When the reaction O-H* + Ru(EtCp)(dmpd) → O-Ru(EtCp)* + Hdmpd (Ru(EtCp)(dmpd) = (2,4-dimethylpentadienyl)(ethylcyclopentadienyl)ruthenium) on β-Si3N4(0001) with surface group densities of 6.0 nm⁻² (OH) and 6.0 nm⁻² (NH) (cell footprint 1.50 nm², gas pressure set to 10 Pa) is calculated with transition-state theory on ωB97M-V//r²SCAN+rVV10 (remark: not checked against measurements; the slab has a lower form), the Arrhenius activation energy of desorption of the gaseous product (250 °C) is 1.45 eV and the log10 of the rate constant of desorption of the gaseous product in s⁻¹ (250 °C) is 6.9.
When the reaction CH3O3S* + H2 → MeSO3H + H* at a full inhibitor layer of methanesulfonic acid (bound by MeSO3H + OH* → CH3SO3* + H2O; 3.6 per nm²) on amorphous Al2O3 with 7.2 OH per nm² (1.11 nm² cell, gas at 10 Pa) is calculated with transition-state theory on ωB97M-V//r²SCAN+rVV10 (remark: r2SCAN+rVV10 missed its lab check on layers' densities and losses; one patch of a glass that a learned potential made; the reference surface relaxed to a lower form; the slab has a lower form), the Arrhenius activation energy of desorption of the gaseous product (250 °C) is 1.19 eV and the log10 of the rate constant of desorption of the gaseous product in s⁻¹ (250 °C) is 6.5.
We ran transition-state theory on HSE06-D3(BJ)//r²SCAN+rVV10 on the reaction O-H* + MoCl5 → O-MoCl4* + HCl at a full inhibitor layer of 1,3-diisopropylimidazol-2-ylidene (bound by IiPr + H* → C9H17N2*; 0.7 per nm²) on amorphous SiO2 surface with an OH density of 4.1 nm⁻² (cell footprint 1.45 nm², gas pressure set to 10 Pa) (remark: not checked against measurements; one patch of a glass that a learned potential made; the slab has a lower form; with estimated vibrations) and found that its Arrhenius activation energy of desorption of the gaseous product (400 °C) is 0.48 eV and its log10 of the rate constant of desorption of the gaseous product in s⁻¹ (400 °C) is 10.8.
When the reaction O-H* + MoO2Cl2 → O-MoO2Cl* + HCl at a full inhibitor layer of trimethoxy(propyl)silane (bound by Si(nPr)(OMe)3 + H* → SiC5H13O2* + CH4O; 2.5 per nm²), less one molecule per cell, on amorphous HfO2 with 6.7 OH per nm² (1.19 nm² cell, gas at 10 Pa) is calculated with transition-state theory on optB88-vdW//r²SCAN+rVV10 (remark: not checked against measurements; one patch of a glass that a learned potential made; the separated products may be too high; with estimated vibrations), the Arrhenius activation energy of desorption of the gaseous product (400 °C) is 0.38 eV and the log10 of the rate constant of desorption of the gaseous product in s⁻¹ (400 °C) is 12.9.